Simulation summary

CoSi2(111) without adsorbates, its outer trilayer consisting of one Co plane between two Si planes, N atom (bonded to 2 C and Ta; N-C 1.46 Å, N-Ta 2.04 Å; one of 3 alike) of intact adsorbed Ta(NMe2)5, adsorbed at an areal density of 0.91/nm²
functional: r2SCAN ΔSCF on r2SCAN+rVV10 geometries
remark: its lab check passed, but had no case like this; at best metastable, as a reacted form is lower; the hole is probably overscreened in this small cell
N 1s core-level binding energy relative to EF (calibrated against one experimental peak): 398.15 eV

low-density non-crystalline InGaZnO4 (mass density 4.75 g/cm³), O atom (bonded to 1 In, 1 Ga and 1 Zn; 3.49 Å from the defect) at interstitial H (charge +1; as a hydroxyl; nearest metals Ga at 2.6 Å, In at 2.8 Å, Ga at 2.9 Å, Zn at 3.0 Å and Zn at 3.4 Å)
functional: r2SCAN meta-GGA
remark: such values missed their lab check; a learned potential made the glass
C_Q (e²qQ/h) of ¹⁷O: 4.77 MHz
quadrupole asymmetry parameter η: 0.52

amorphous In-Ga-Zn oxide (In:Ga:Zn = 5:1:6), O atom (neighbours Zn at 1.89 Å (which has 4 O), Zn at 1.91 Å (4 O), Zn at 2.07 Å (3 O), In at 2.21 Å (7 O); 2.88 Å from the defect) at an O vacancy (charge 0; the missing O was bonded to 1 In and 3 Zn; nearest metals In at 1.5 Å, Zn at 1.5 Å, Zn at 2.4 Å, Zn at 2.9 Å and In at 3.5 Å)
functional: r2SCAN ΔSCF
remark: not checked against measurements; a learned potential made the glass; it may ionize in a larger cell
ΔBE(O 1s) relative to the O mean in the defect-free film: 0.05 eV

gaseous BBr3(CO)⁺, doublet, cation of: tribromo(carbonyl)boron
functional: ωB97X-D3(BJ)
distance from the B centre to the nearest ligand Br atom: 1.900 Å
maximum B–Br distance (central atom to ligand): 2.004 Å
d(B–C): 1.627 Å
smallest Br–B–Br bond angle: 88 deg
largest Br–B–Br bond angle: 122 deg
Br–B–C valence angle: 108 deg

parallel-stacked bilayer MoS2 in AbA BcB registry, out-of-plane pressure of 8 GPa, stacking labeled bottom to top, anions in uppercase
functional: rev-vdW-DF2
remark: not checked against measurements
Δφ (electrostatic potential in vacuum, above minus below): -144.3 mV
interlayer shear frequency ωS in the rigid-layer model: 42.7 cm-1
layer-breathing mode (LBM) frequency for rigid layers: 73.1 cm-1
K-point splitting of the top two valence bands: 167 meV
difference in mean electrostatic potential at the atomic sites (upper layer minus lower): -139.8 mV

amorphous In-Ga-Zn oxide (In:Ga:Zn = 2:3:1), O atom (bonded to 3 Ga and 1 Zn; 3.54 Å from the defect) at an O vacancy holding one H (charge +1; as H on metal; the missing O was bonded to 1 In and 2 Ga; nearest metals Ga at 1.7 Å, In at 2.0 Å, Ga at 2.8 Å, Ga at 2.9 Å and Ga at 3.3 Å)
functional: r2SCAN meta-GGA
remark: not checked against measurements; a learned potential made the glass; without the cell's charged background, about 0.2 eV higher per unit of positive charge; with the core hole its sign may differ
O 1s binding energy shift without final-state effects, relative to the O average in the defect-free film: 0.14 eV
initial-state O 1s core-level shift (CLS) from the same atom's binding energy in the pristine structure: -0.24 eV

single ruthenium adatom on Cu(100) whose surface layer is a quarter Pt
functional: r2SCAN+rVV10
remark: the adatom is metastable, as it's lower once it enters or rearranges the surface; the added element's arrangement is assumed
energy change on exchange with a surface atom: -0.448 eV

P on the Si site at the (131) twin boundary in C54 TiSi2, 1 solute atom per 0.73 nm², axes chosen with a < b < c
functional: DFT (PBEsol)
remark: not checked against measurements
Rice-Wang strengthening energy per solute atom (positive = strengthening, negative = embrittling), solute left at its as-cleaved site: -0.26 eV

isolated Kr⁰–Lu⁰ atom pair, unrestricted formalism, lowest electronic state obtained
functional: scalar-relativistic r2SCAN
total spin squared ⟨S²⟩ at an interatomic distance of 1.4 Å: 0.76
total spin squared ⟨S²⟩ at an interatomic distance of 1.5 Å: 0.76
total spin squared ⟨S²⟩ at an interatomic distance of 1.6 Å: 0.76
total spin squared ⟨S²⟩ at an interatomic distance of 1.8 Å: 0.78
total spin squared ⟨S²⟩ at an interatomic distance of 2 Å: 0.81
total spin squared ⟨S²⟩ at an interatomic distance of 2.2 Å: 0.84

monoclinic ZrO2(-111), hydroxylated (4.5 bridging OH per nm²), MoCl5 adsorbed on a full inhibitor layer of butylphosphonic acid (bound by BuPO3H2 + OH* → PC4H10O3* + H2O; 4.5 per nm²), less one molecule per cell,, supercell area of 1.33 nm²
functional: transition-state theory on optB88-vdW//r2SCAN+rVV10
remark: not checked against measurements; the reference layer relaxed to a lower form; with estimated vibrations
Arrhenius activation energy for molecular desorption (400 °C): 0.77 eV
log10[k_des,mol (s⁻¹)] at 250 °C: 9.1
log10[k_des,mol (s⁻¹)] at 400 °C: 10.8
log10[k_des,mol (s⁻¹)] at 550 °C: 11.8

initially clean α-Al2O3(0001) surface after adsorption of 0.7 HBr molecules per nm², cell area 1.37 nm²
functional: r2SCAN+rVV10
remark: from a provisional projection
⟨ICOHP⟩ of intact O–Al back bonds, before modification, surface O sites taking up 1 added H: -5.83 eV
mean ICOHP of the intact O–Al back bonds after modification, for surface O bonded to 1 added H: -4.02 eV

free-standing (001) slab of polar orthorhombic (Pca21) Hf0.5Zr0.5O2 with 6 cation layers, slab with 2 HCl taken up per side in a 26 Å² cell, c as the polar axis, Hf planes alternating with Zr planes, positive/negative faces defined as cut
functional: r2SCAN+rVV10
remark: not checked against measurements; the film left that phase as it relaxed, and what it became depends on the search
mean bond length of Cl bound to 1 cation (at the polarization's negative face): 2.40 Å
mean Bader charge of Cl bound to 1 cation (at the polarization's negative face): -0.63 e
mean cation–O bond length for 4-coordinate O on the negatively polarized surface: 2.17 Å
mean atoms-in-molecules (AIM) charge per O atom bonded to 4 cations at the negative (P−) polar face: -1.34 e
average cation–OH bond length for 2-fold coordinated OH on the negative polar surface: 2.17 Å
average net Bader charge of 2-fold cation-coordinated OH at the negative polar surface: -0.67 e

gas-phase dissociative electron attachment e⁻ + SnCp → Sn + Cp⁻
functional: CCSD(T)//ωB97X-D3(BJ)
remark: not checked against measurements; an atom's spin-orbit lowering may be too small
thermochemical threshold at 0 K: 0.57 eV

missing O atom with 2 H atoms added, near the boundary of amorphous Al2O3 on amorphous InGaZnO4, z = 5.1 Å into amorphous Al2O3, with z = 0 at interface 1
functional: HSE06 hybrid DFT
remark: one site in one model; a nearby site is lower; a lower state of another sort isn't counted; a lower structure may be missing; the passivant doesn't stay bonded at the defect; not checked against measurements
total detachment energy of 2 H to free atoms, Fermi level at the valence band edge of amorphous InGaZnO4: 9.96 eV
total binding energy with respect to 2 isolated H atoms (positive = stable), Fermi level at the middle of the a-InGaZnO4 band gap: 7.33 eV

SiH2(OH)–OSiH3 + HF/H3O⁺ reaction in water (Si–O cleavage, cluster model of hydrogen silsesquioxane), associative mechanism, 3 additional explicit waters, preformed etchant complex at 1 mol/L
functional: DLPNO-CCSD(T)/CBS//B3LYP-D4 plus ωB97M-V/SMD solvation
remark: this method missed its lab check
largest free energy barrier at 25 °C measured from the reactants or any preceding minimum: 66.8 kJ mol⁻¹
log10 of the pseudo-first-order Eyring rate constant per bond in s⁻¹ at 25 °C and 1 mol/L preassociated etchant: 1.1

F solute atom in the Σ9 (221)/[1-10] symmetric tilt GB of face-centred cubic Ir, A = 0.89 nm² per solute
functional: r2SCAN meta-GGA
remark: only its sign was checked against measurements
ΔW_sep per solute atom (Rice-Wang), solute at the most stable site of either fracture surface, negative for embrittlement: -3.12 eV
segregation-induced change in ideal work of fracture per unit area, solute at its most stable site on either fracture surface: -0.56 J m⁻²